Computed values

formula; space group; method; result
Mn2O7Si2; Cmcm, #63; r²SCAN+U; "mean atoms-in-molecules (AIM) charge on Mn 1.91 e; mean atoms-in-molecules (AIM) charge on Si 3.32 e; mean atoms-in-molecules (AIM) charge on O -1.49 e"
Sc2Zr4C3S3; C2/c; r²SCAN; "mean atoms-in-molecules (AIM) charge on Sc 1.70 e; mean atoms-in-molecules (AIM) charge on Zr 1.86 e; mean atoms-in-molecules (AIM) charge on C -2.20 e; mean atoms-in-molecules (AIM) charge on S -1.41 e"
BiSbY2; I41/amd, #141; r²SCAN+rVV10; "mean atoms-in-molecules (AIM) charge on Y 1.72 e; mean atoms-in-molecules (AIM) charge on Bi -1.68 e; mean atoms-in-molecules (AIM) charge on Sb -1.77 e"
HgIn2HfBr6; P1; r²SCAN+rVV10; "mean atoms-in-molecules (AIM) charge on Hg 0.03 e; mean atoms-in-molecules (AIM) charge on In 0.72 e; mean atoms-in-molecules (AIM) charge on Hf 2.30 e; mean atoms-in-molecules (AIM) charge on Br -0.63 e"